compound, system, theory, remark, standard Gibbs energy change at 25 °C [kJ/mol]
"the aqueous conversion of [Zn(C7H6N2)(OH)(H2O)2]⁺ (tetrahedral, singlet, ligand bound by 1 ring N, protonated at ring N) to [Zn(C7H5N2)(H2O)5]⁺ (octahedral, singlet, ligand bound by 1 ring N)", "balanced by liquid water; ligand, in any protonation state: benzimidazole", r2SCAN-D4/SMD//B3LYP-D4 with no outer waters, not checked against measurements, 15.0
"the aqueous conversion of [VO(C2H3O2)(OH)2(H2O)] (distorted octahedral, singlet, ligand bound by 2 carboxyl O) to [VO2(C2H3O2)(H2O)] (trigonal bipyramidal, singlet, ligand bound by 2 carboxyl O)", "balanced by liquid water; ligand, in any protonation state: acetate", PBE0-D3(BJ)/SMD//B3LYP-D4 with no outer waters, not checked against measurements, 1.2
"aqueous conversion of [Cu(C2O4)(OH)(H2O)2]⁻ (square pyramidal, doublet, ligand bound by 2 carboxyl O) to [Cu(C2O4)(OH)(H2O)]⁻ (square planar, doublet, ligand bound by 2 carboxyl O)", "balanced by liquid water; ligand, in any protonation state: oxalate", ωB97M-V/SMD//B3LYP-D4 with no outer waters, not checked against measurements, -5.4
"aqueous conversion of [In(C4H3O4)(OH)(H2O)4]⁺ (octahedral, singlet, ligand bound by 1 carboxyl O, protonated at carboxyl O) to [In(C4H3O4)(OH)(H2O)5]⁺ (pentagonal bipyramidal, singlet, ligand bound by 1 carboxyl O, protonated at carboxyl O)", "balanced by liquid water; ligand, in any protonation state: maleate", ωB97M-V/SMD//B3LYP-D4 with no outer waters, not checked against measurements, 14.0
"aqueous conversion of [WO(O2)2(H2O)2] (distorted pentagonal bipyramidal, singlet, ligand bound by 4 O) to [WO(HO2)(O2)(OH)(H2O)2] (pentagonal bipyramidal, singlet, ligand bound by 3 O, protonated at O)", "balanced by liquid water; ligand, in any protonation state: peroxide", r2SCAN-D4/SMD//B3LYP-D4 with no outer waters, not checked against measurements, 23.2
"aqueous conversion of [TiOF3(OH)]²⁻ (distorted square pyramidal, singlet) to [TiF3(OH)3]²⁻ (octahedral, singlet)", stoichiometry completed with H₂O(l), PBE0-D3(BJ)/SMD//B3LYP-D4 with no outer waters, not checked against measurements, 22.2
"aqueous conversion of [AsCl3] (trigonal pyramidal, singlet) to [AsCl3(H2O)] (seesaw, singlet)", stoichiometry completed with H₂O(l), ωB97M-V/SMD//B3LYP-D4 with no outer waters, not checked against measurements, 11.1
"the aqueous conversion of [Ni(C6H4O2)(H2O)4] (octahedral, triplet, ligand bound by 2 phenolic O) to [Ni(C6H4O2)(H2O)3] (square pyramidal, triplet, ligand bound by 2 phenolic O)", "balanced by liquid water; ligand, in any protonation state: catecholate", LC-ωPBE-D3(BJ)/SMD//B3LYP-D4 with no outer waters, not checked against measurements; a structure keeps a stray imaginary mode, 8.3